Computed values

rev-vdW-DF2 gives an adatom of fluorine on the CoSi(100) surface terminated by a mixed cobalt–silicon layer (1.3 F/nm², most stable site) (remark: this method missed its lab check on pure metals; the clean slab may be magnetic) an adsorption energy (F taken from gaseous HF minus ½ H2, negative if exothermic) of -1.17 eV.
BEEF-vdW on rescaled rev-vdW-DF2 geometries predicts that atomic F adsorbed on stepped Rh(211) (1.4 F/nm², most stable site) (remark: the same calculation in rev-vdW-DF2 missed its lab check on pure metals) has an adsorption energy (F taken from gaseous HF minus ½ H2, negative if exothermic) of -0.46 eV.
rev-vdW-DF2 gives an adatom of fluorine on the CoSi₂(110) surface terminated by a mixed cobalt–silicon layer (1.2 F/nm², most stable site) (remark: this method missed its lab check on pure metals) an adsorption energy (F taken from gaseous HF minus ½ H2, negative if exothermic) of -1.20 eV.
r2SCAN+rVV10 on rescaled rev-vdW-DF2 geometries gives the chlorine atom adsorbed on the Al termination of NiAl(100) (1.5 Cl/nm², most stable site) (remark: the same calculation in rev-vdW-DF2 missed its lab check on pure metals; the clean slab may be magnetic) an adsorption energy (Cl taken from gaseous HCl minus ½ H2, negative if exothermic) of -2.16 eV.